Computed values

- wurtzite mercury selenide, (11-20) slab, outermost layer HgSe, subsurface HgSe: r2SCAN+rVV10 outward displacement of the outermost Hg atoms relative to the slab centre -0.54 Å, outward displacement of the outermost Se atoms relative to the slab centre 0.19 Å
- HoAu4 [I4/m, no. 87], (121) slab, outermost layer HoAu4, subsurface HoAu4: DFT (r2SCAN) outward displacement of the outermost Au atoms relative to the slab centre 0.07 Å, outward displacement of the outermost Ho atoms relative to the slab centre -0.02 Å
- NdRh2B2C [I4/mmm, no. 139], (112) slab, outermost layer B, subsurface NdRh2C: DFT (r2SCAN) outward displacement of the outermost B atoms relative to the slab centre -0.38 Å
- ZrTa2N [P4/nmm, no. 129], (001) slab, outermost layer ZrN, subsurface Ta: DFT (r2SCAN) outward displacement of the outermost N atoms relative to the slab centre 0.06 Å, outward displacement of the outermost Zr atoms relative to the slab centre -0.15 Å
- SrZrF6 (strontium hexafluorozirconate) [Cmme, no. 67], (111) slab, outermost layer F, subsurface F and ZrF: DFT (r2SCAN) outward displacement of the outermost F atoms relative to the slab centre 0.23 Å
- Ta4MoC4 [I4/m, no. 87], (101) slab, outermost layer Ta, subsurface C and Ta: DFT (r2SCAN) outward displacement of the outermost Ta atoms relative to the slab centre -0.19 Å
- NaSbF6 [Fm-3m], (111) surface, ending in half a plane of Na over 3 F: DFT (r2SCAN) outward displacement of the outermost Na atoms relative to the slab centre -1.79 Å
- CdGeN2 (cadmium germanium nitride) [Pna21, no. 33], (110) slab, outermost layer CdN, subsurface Cd: DFT (r2SCAN) outward displacement of the outermost Cd atoms relative to the slab centre 0.13 Å, outward displacement of the outermost N atoms relative to the slab centre 0.14 Å
- ErPtIn [P-62m, no. 189], (10-10) slab, outermost layer Er, subsurface Pt: DFT (r2SCAN) outward displacement of the outermost Er atoms relative to the slab centre -0.26 Å
- Pd5SnP [P4/mmm, no. 123], (100) slab, outermost layer half a plane of Pd2Sn, subsurface Pd3P: DFT (r2SCAN) outward displacement of the outermost Pd atoms relative to the slab centre -0.19 Å, outward displacement of the outermost Sn atoms relative to the slab centre -0.10 Å
- spinel MnFe2O4 [Fd-3m], (100) surface, ending in half a plane of Mn over 2 O: r2SCAN+U outward displacement of the outermost Mn atoms relative to the slab centre -0.71 Å
- CaScS2F [P4/nmm, no. 129], (001) slab, outermost layer S, subsurface Sc: DFT (r2SCAN) outward displacement of the outermost S atoms relative to the slab centre 0.09 Å
- HfVO4 [C2/m, no. 12], (110) slab, outermost layer O, subsurface O and V: r2SCAN+U outward displacement of the outermost O atoms relative to the slab centre 0.04 Å
- Zr5Pb3O [P63/mcm, no. 193], (0001) slab, outermost layer half a plane of Zr2O, subsurface Zr3Pb3: DFT (r2SCAN) outward displacement of the outermost Zr atoms relative to the slab centre -0.01 Å, outward displacement of the outermost O atoms relative to the slab centre -0.78 Å
- ordered Mg0.75Zn0.25O [Pmmm, no. 47], (102) slab, outermost layer Mg3ZnO4, subsurface Mg3ZnO4: DFT (r2SCAN) outward displacement of the outermost O atoms relative to the slab centre 0.02 Å, outward displacement of the outermost Mg atoms relative to the slab centre -0.02 Å, outward displacement of the outermost Zn atoms relative to the slab centre -0.03 Å
- CuP2 (copper diphosphide) [P21/c, no. 14], (001) slab, outermost layer CuP, subsurface P: DFT (r2SCAN) outward displacement of the outermost Cu atoms relative to the slab centre -0.54 Å, outward displacement of the outermost P atoms relative to the slab centre 0.11 Å
- CrB-type HfAl, (010) slab, outermost layer Al, subsurface Hf: DFT (r2SCAN) outward displacement of the outermost Al atoms relative to the slab centre 0.04 Å
- ZrIr [Cmcm, no. 63], (010) slab, outermost layer Zr, subsurface Ir: DFT (r2SCAN) outward displacement of the outermost Zr atoms relative to the slab centre -0.16 Å
- PbPtF6 [R-3m], (11-20) surface, ending in 2 F over PbPtF2: DFT (r2SCAN) outward displacement of the outermost F atoms relative to the slab centre 0.02 Å
- CaSi(PO4)2 [C2/m, no. 12], (001) slab, outermost layer half a plane of Ca, subsurface O: DFT (r2SCAN) outward displacement of the outermost Ca atoms relative to the slab centre -0.40 Å
- cubic Sc2O3 [Ia-3], (201) surface, ending in O over Sc, ScO2, 2 O and O: DFT (r2SCAN) outward displacement of the outermost O atoms relative to the slab centre -0.08 Å
- PbSe2 (lead diselenide) [C2/m, no. 12], (110) slab, outermost layer Se, subsurface Pb: r2SCAN+rVV10 outward displacement of the outermost Se atoms relative to the slab centre -0.30 Å
- Ba3LaPt2O9 [C2/c], (110) surface, ending in BaO (out of BaPtO) over Ba (out of BaPt), O, 2 O, Pt (out of BaPt), Pt (out of BaPtO) and 2 O: DFT (r2SCAN) outward displacement of the outermost Ba atoms relative to the slab centre -0.28 Å, outward displacement of the outermost O atoms relative to the slab centre -0.04 Å
- half-Heusler ScPtSb, (100) slab, outermost layer half a plane of Pt, subsurface ScSb: DFT (r2SCAN) outward displacement of the outermost Pt atoms relative to the slab centre -0.48 Å